1. the reaction Ni(CH2CHCH2)(Cp)* → Ni(CH2CHCH2)* + (Cp)* on Si-terminated NiSi2(111) precovered with 2.6 N(CH3)2 per nm², 1.15 nm² cell: rev-vdW-DF2 length of the breaking Ni-C bond in the transition state 2.76 Å, magnitude of the TS imaginary frequency with the slab atoms held fixed 71 1/cm, transition-state net Bader charge of the adsorbate -0.93 e, ΔZPE‡ (forward) -0.04 eV
2. amorphous Ga2O3 network, reaction Ga-O + HCl → Ga-Cl + H-O of one molecule with one Ga-O bond, attack on Ga bonded to 4 O, cleaving one typical 1.85 Å bond to O that links 3 Ga, at 113° and 130° to that bond: r2SCAN+rVV10 (remark: this method missed its lab check on reaction energies; a learned potential made the glass; other bonds change too; the search is unsure in glasses with a metal; the molecule falls apart with no barrier; the attacked bond doesn't fully break; includes a lasting rearrangement of the glass) reaction energy relative to the gas-phase molecule and the pristine glass (negative = exothermic) 0.27 eV
3. CW (P-6m2, #187), WC-type phase, uniaxially strained normal to (10-10), no Poisson relaxation: r²SCAN interatomic distance of the most elongated W-C neighbor pair at 15% strain in tension 2.414 Å, interatomic distance of the most elongated W-C neighbor pair at 18% strain in tension 2.476 Å, interatomic distance of the most elongated W-C neighbor pair at 21% strain in tension 2.550 Å, interatomic distance of the most elongated W-C neighbor pair at 24% strain in tension 2.634 Å, interatomic distance of the most elongated W-C neighbor pair at 27% strain in tension 2.732 Å
4. monoclinic O2Zr (P2_1/c, #14), complex formed by niobium at the zirconium position and a native oxygen interstitial, charge 0, spin 1/2, about C1 symmetry, nucleus: Zr with 7 O at 2.06 to 2.30 Å, 3.13 Å from the atom with the most spin: HSE (remark: this charge is never the stable one; the isotropic part is numerically unsure by about 3 MHz; the isotropic part lacks core polarization) isotropic hyperfine parameter a for zirconium-91 6.30 MHz
5. surface reaction cyclo[C(O)CCHCHCHCH](ads) → cyclo[CCCHCHCHCH](ads) + O(ads) on Ir(100): RPBE//rev-vdW-DF2 activation barrier relative to the adsorbed reactant 0.97 eV
6. amorphous In-Ga oxide (In:Ga = 2:1), O atom (bonded to 4 In; 3.88 Å from the defect) at interstitial H (charge +1; as a hydroxyl; nearest metals Ga at 2.3 Å, In at 2.4 Å, Ga at 2.6 Å, In at 3.0 Å and In at 3.4 Å): r²SCAN (remark: not checked against measurements; a learned potential made the glass; without the cell's charged background, about 0.2 eV higher per unit of positive charge; with the core hole its sign may differ) initial-state O 1s core-level binding energy shift relative to the O average in the defect-free film -0.28 eV, change in the atom's initial-state O 1s binding energy on introducing the defect 0.06 eV
7. monoclinic HfO2, complex formed by carbon at the oxygen position and an interstitial copper atom, charge 0, spin 1/2, on the O site with 4 Hf at a mean 2.20 Å, about C1 symmetry, nucleus: O with 1 Cu at 1.98 Å and 3 Hf at 2.11 to 2.20 Å, 3.04 Å from the atom with the most spin: r2SCAN on HSE06 geometries quadrupolar coupling constant χ of oxygen-17 -1.92 MHz, N↑ − N↓ in the atom's Voronoi cell 0.018 electrons
8. gas-phase oxidative addition Ru(CH3)Cp(CO) + CH3CH2I → Ru(C2H5)(CH3)CpI(CO): transition-state theory with Eckart tunneling on PW6B95-D3(BJ)//ωB97X-D3(BJ) (remark: the same calculation in ωB97M-V missed its lab check on rates; may be far slower at low pressure; backside and radical paths weren't searched) log10 of the high-pressure-limit rate constant (cm³ molecule⁻¹ s⁻¹) at 100 °C -21.0, log10 of the high-pressure-limit rate constant (cm³ molecule⁻¹ s⁻¹) at 200 °C -20.0, log10 of the high-pressure-limit rate constant (cm³ molecule⁻¹ s⁻¹) at 300 °C -19.2, log10 of the high-pressure-limit rate constant (cm³ molecule⁻¹ s⁻¹) at 400 °C -18.7
9. reaction cyclo[C(CH3)(Si)CHCHCHCH]* → (MeCp)* + Si* on Sc/Si-terminated ScSi(010) (axes c < a < b): r2SCAN+rVV10//rev-vdW-DF2 (remark: not checked against measurements) reaction energy for separately adsorbed reactants and products -1.82 eV
10. surface reaction cyclo[C(CH3)(SiH)CHCHCHCH]* → (MeCp)* + SiH* over Si-terminated HfSi(210), axis setting b < c < a: harmonic transition-state theory on rev-vdW-DF2 (remark: this method missed its lab check on barriers) 200 °C forward rate constant, log10(k/s⁻¹) 7.6, 300 °C forward rate constant, log10(k/s⁻¹) 8.6, 400 °C forward rate constant, log10(k/s⁻¹) 9.3, log10(k_rev/s⁻¹) at 300 °C, per site at unit coverages 3.5
11. polar orthorhombic (Pca21) Hf0.5Zr0.5O2 with Ce on 12.5% of the cation sites, (111) film biaxially strained by -2%, one Hf14Zr14Ce4O64 SQS, P reversal in 32 f.u., lowest path found, path unconstrained: r²SCAN (remark: not checked against measurements) polarisation switching barrier 16.4 meV per formula unit
12. amorphous In-Zn-O with In:Zn = 1:1, O atom (bonded to 1 In and 3 Zn; 2.93 Å from the defect) at an O vacancy holding one H (charge -1; as H on metal; the missing O was bonded to 1 In and 2 Zn; nearest metals Zn at 1.8 Å, In at 2.4 Å, Zn at 2.4 Å, In at 3.4 Å and Zn at 3.7 Å): r²SCAN (remark: such values missed their lab check; a learned potential made the glass; it may ionize in a larger cell; metals trap two of the electrons, and in HSE06 such forms are almost never as stable as charge +1) ¹⁷O quadrupole coupling constant (C_Q) -1.85 MHz, η_Q 0.30
13. periclase (MgO), hafnium at the magnesium position, charge +1, spin 1/2, about D4h symmetry, nucleus: O with 1 Hf at 2.08 Å and 5 Mg at 2.14 to 2.17 Å, 2.08 Å from the atom with the most spin, mean of 2 alike: PBEsol on HSE06 geometries (remark: not a gapped ground state in this method) Fermi contact hyperfine coupling a_iso of ¹⁷O -11.3 MHz, A_dip(¹⁷O) (A∥ = A_iso + 2A_dip) -0.54 MHz, quadrupolar coupling constant χ of oxygen-17 0.75 MHz, N↑ − N↓ in the atom's Voronoi cell 0.006 electrons
14. amorphous InGaZnO4 surface model (OH coverage = 6.9 nm⁻²), gain peak (mostly the O-H stretch of hydrogen-bonded OH bonded to Ga and In) in the infrared difference spectrum (after less before, reacting groups only, field normal to the surface, 20 cm-1 line width) of the step O-H* + AlMe3 → O-AlMe2* + CH4, computational cell 1.2 nm² in area: r2SCAN+rVV10 (remark: not checked against measurements; one small patch, and a learned potential made the glass; the product may have lower forms) IR intensity gained per cell (single-line equivalent at equal height) 9.8 km/mol
15. CMo2 (Pbcn, #60), Hf impurity, Δμ_i ≤ 0 and vacancy E_f ≥ 0 as the only bounds on the rich limits, no limits from other compounds: PBEsol on r2SCAN geometries (remark: the same calculation in r2SCAN missed its lab check) activation energy for Mo-vacancy-mediated diffusion at equilibrium under Mo-rich conditions, referenced to the most stable site 5.66 eV, Q (V_Mo mechanism, equilibrium, C-rich, from the most stable site) 5.35 eV
16. C on Ga's site with added H near the interface of Si3N4 on the polar faces of GaN, 0.5 Å into the GaN from interface 1, the Ga face, (0001), of GaN against Si3N4: HSE (remark: one site in one model; includes a wider rearrangement of the stack; this method missed its lab check) ε(+2/0) − E_VBM, GaN 2.28 eV